Simulation summary

Within PBEsol, GaSbP6 (#160) is found to have a lowest zone-center optical phonon frequency (negative if imaginary) of 79.42 cm-1.
TaNbW2O8 (#35) was studied in PET-OMAD-S (machine-learned potential), where its lowest zone-center optical phonon frequency (negative if imaginary) equals 127.4 cm-1.
Within PET-OMat-S (machine-learned potential), Nb2WMo3 (Cmm2) is found to have a lowest zone-center optical phonon frequency (negative if imaginary) of 62.44 cm-1.
Cd2HgSTe2 (#44) was studied in PET-OMat-S+D3(BJ) (machine-learned potential), where its lowest zone-center optical phonon frequency (negative if imaginary) equals 16.93 cm-1.
Within PBE, TaNbMo3 (#160) is found to have a lowest zone-center optical phonon frequency (negative if imaginary) of 165.3 cm-1.
ordered ZnSe0.2Te0.8 (#82) was studied in PBEsol, where its lowest zone-center optical phonon frequency (negative if imaginary) equals 62.74 cm-1.
Zn4SSeTe2 (#8) was studied in Stillinger-Weber (force field), where its lowest zone-center optical phonon frequency (negative if imaginary) equals 73.36 cm-1.
Within PET-OMAD-S (machine-learned potential), Pd2HgCoO4 (C2/m) is found to have a lowest zone-center optical phonon frequency (negative if imaginary) of 28.41 cm-1.
Within EAM (force field), FeCoNi (#107) is found to have a lowest zone-center optical phonon frequency (negative if imaginary) of 180.0 cm-1.
Within PET-OMat-S (machine-learned potential), MgLuYAl (#216) is found to have a lowest zone-center optical phonon frequency (negative if imaginary) of 126.0 cm-1.
AlGa5As6 (Cm) was studied in PBE, where its lowest zone-center optical phonon frequency (negative if imaginary) equals 60.12 cm-1.
Within rigid-ion Morse (force field), MgSiO3 (C2/m) is found to have a lowest zone-center optical phonon frequency (negative if imaginary) of -166.3 cm-1.
Sb4Se3Te3 (C2/m) was studied in PET-OMAD-S (machine-learned potential), where its lowest zone-center optical phonon frequency (negative if imaginary) equals 28.27 cm-1.
Within PBE, Li5Al4 (#164) is found to have a lowest zone-center optical phonon frequency (negative if imaginary) of 114.3 cm-1.
Within PET-OMat-S+D3(BJ) (machine-learned potential), In2GaSe3 (#8) is found to have a lowest zone-center optical phonon frequency (negative if imaginary) of 39.66 cm-1.
Within MACE-MPA-0 (machine-learned potential), TiMoCu2 (Pmn21) is found to have a lowest zone-center optical phonon frequency (negative if imaginary) of 54.35 cm-1.